Simulation summary

r2SCAN run on wurtzite GaN, defect pair of a B-on-Ga substitution and a Fe-on-Ga substitution, charge 0, C1 symmetry, local vibrational mode: the highest of 7 (remark: may lie within the host's longitudinal optical band) finished: fraction of the mode's kinetic energy localized on the defect's B atom = 0.37, fractional contribution to the kinetic energy of the mode from one nitrogen atom located 1.68 Å from the defect boron = 0.13, fractional contribution to the kinetic energy of the mode from one nitrogen atom located 1.66 Å from the defect boron = 0.11, fractional contribution to the kinetic energy of the mode from one nitrogen atom located 1.67 Å from the defect boron = 0.11, inclination to the c axis of the motion of the boron atom in the defect = 73 °
RPBE run on Ga dangling bond (back-bonds to two As and one O) near Al2O3 on In0.5Ga0.5As(001) with a cation-terminated surface, 0.5 Å into the In0.5Ga0.5As from interface 2, the lower cation-terminated (001) face of In0.5Ga0.5As against Al2O3, total charge 0, reaction: Ga-Cl + H2O → Ga-OH + HCl (remark: one path at one site in one model; not checked against measurements) finished: initial-state energy EIS referenced to the isolated neutral passivated dangling bond and H2O(g) = 1.11 eV, energy at the top of the reaction barrier, taking the isolated uncharged passivated site plus H2O in vacuum as zero = 2.87 eV, final-state energy minus the summed energies of the separate neutral passivated site and gas-phase H2O molecule = 2.84 eV
ωB97X-D3(BJ) run on reactant complex of the gas-phase reaction MoO2Br2 + Si(OH)3(Si(OH)3) → MoO2(Si(OH)3)Br + SiBr(OH)3, singlet; second reactant: a molecular model of an oxygen vacancy, which is an Si-Si bond; surface modeled: silica finished: silicon–bromine distance for the bond that the reaction forms = 3.31 Å, MBO(Si–Br) for the bond formed during the reaction = 0.05
LAK on r2SCAN geometries run on amorphous Ga-Zn oxide (Ga:Zn = 1:2), Zn atom (bonded to 4 O; to 5 O without the defect; 3.77 Å from the defect) at an O vacancy holding two H (charge 0; as two H on metals; the missing O was bonded to 1 Ga and 3 Zn; nearest metals Ga at 1.8 Å, Zn at 2.1 Å, Zn at 2.2 Å, Zn at 3.1 Å and Zn at 3.2 Å) (remark: such values missed their lab check; a learned potential made the glass; includes a lasting rearrangement of the glass) finished: QCC C_Q for Zn-67 = -16.6 MHz
r2SCAN ΔSCF on r2SCAN+rVV10 geometries run on hydroxylated anatase TiO2 (001) facet with 4.7 singly coordinated OH groups per nm², Hf atom (bonded to 4 Cl, and to 2 O of the surface) of intact adsorbed HfCl4, coverage 0.78 × 10¹⁴ cm⁻² (remark: its lab check passed, but had no case like this; the real surface's full reconstruction is left out; its calibration, in a metal, may not carry over; less sure for a transition metal in a compound) finished: BE(Hf 4f7/2) relative to E_vac of the surface prior to adsorption (single-line experimental calibration) = 22.92 eV
r2SCAN run on CuAu-I ordered InGaAs2 (P-4m2), Cr on Ga's site, an ordered alloy, in its lowest form at each charge (remark: one charge would lose its carrier to a band; not checked against measurements) finished: transition level ε(0/−) measured from the VBM = 0.45 eV, pressure coefficient of ε(0/-1) − EV = 13 meV/GPa, pressure coefficient of the depth of the (0/-1) charge transition level below the conduction band edge = 83 meV/GPa
r2SCAN+rVV10//rev-vdW-DF2 run on Rh(C2H4)–acac bond cleavage in Rh(C2H4)(acac)*, leaving Rh(C2H4)* and acac*, on Rh(100), acac: acetylacetonate (remark: the same calculation in rev-vdW-DF2 missed its lab check) finished: forward barrier Ea,fwd, referenced to the adsorbed reactant = 0.44 eV
LDA run on perovskite BaZrO3 with 1 Ca substituting for Zr and 1 O vacancy per 8 formula units, min-energy config. found, stress = 0, SG Pm, axes apc ≤ bpc ≤ cpc (remark: the same calculation in r2SCAN+rVV10 missed its lab check; the cell is polar, so this may be a frozen ferroelectric's response) finished: soft-mode frequency along the a axis = 101 cm⁻¹, ω_soft (E ∥ b) = 115 cm⁻¹, c-axis soft-mode frequency = 138 cm⁻¹, soft-mode share of the a-axis lattice permittivity = 0.18, soft-mode dielectric strength normalised to the sum over all polar phonons (E ∥ b) = 0.15, proportion of the ionic dielectric response along c arising from the soft phonon = 0.21
r2SCAN run on Ga-Zn-O in the amorphous phase (Ga:Zn at. ratio 5:1), Ga atom (bonded to 4 O; 3.31 Å from the defect) at interstitial H (charge -1; as H on metal; nearest metals Ga at 1.5 Å, Zn at 2.0 Å, Ga at 3.0 Å, Ga at 3.3 Å and Ga at 3.3 Å) (remark: not checked against measurements; a learned potential made the glass; usually not the lowest form at this charge; includes a lasting rearrangement of the glass; without the cell's charged background, about 0.2 eV higher per unit of positive charge; with the core hole its sign may differ) finished: initial-state chemical shift of the Ga 1s binding energy from its mean in the defect-free film = 0.22 eV, ΔEB(Ga 1s, initial state) with respect to the same site in the defect-free cell = 0.16 eV
RPBE+D4 run on diffusion of the interstitial N along the coincidence interface of Al3Sc(111) with two sheets of graphene, cell matching 3:16, misorientation 30°, strain on graphene 1.8%/1.8% (remark: the same calculation in r2SCAN missed its lab check; an idealized interface) finished: segregation energy referenced to the identical defect in bulk Al3Sc (negative values favor segregation) = -0.59 eV
RPBE run on diffusion of the Si self-interstitial along the coincidence interface of tetragonal MoSi2(110) with N-terminated wurtzite AlN(000-1), matched at 4:9 surface cells, rotated by 0.1°, AlN strained by -2.8% and -3.1% (remark: the same calculation in r2SCAN missed its lab check; an idealized interface) finished: migration barrier in the easiest direction minus the bulk's, plus the segregation energy = -3.66 eV
DLPNO-CCSD(T)/CBS//B3LYP-D4 plus ωB97M-V/SMD solvation run on aqueous cleavage of the Si-P bond of SiF3-PH2 (a cluster model of phosphorus-doped silicon) by HF, extra explicit waters: 3, etchant: 1 M, mechanism: associative (remark: this method missed its lab check) finished: free energy of adduct intermediate IM3 with respect to the isolated reactants at 25 °C = -60.5 kJ/mol, Gibbs free energy of TS4 (Si–P cleavage and H transfer) relative to the separated reactants at 25 °C = -38.8 kJ/mol, G(product complex) − G(separated reactants) at 25 °C = -83.5 kJ/mol